{"compound": "hydroxylated α-cristobalite SiO2(101) (single silanols, 4.9 OH/nm²)", "system": "band of the torsion of OH bonded to Si (one mode per cell) at the reacting site after the step Ge-O-H* + HfCl4 → Ge-O-HfCl3* + HCl (earlier: GeCl4 binds at O-H and loses Cl as HCl, then H2O replaces the grafted group's Cl with OH, releasing HCl (three times)), in-plane cell area of 1.6 nm²", "method": "r2SCAN+rVV10", "remark": "not checked against measurements; the product may have lower forms; less sure, as it couples to atoms that were held", "IR band intensity per simulation cell (electric field along the surface normal) [km/mol]": 14}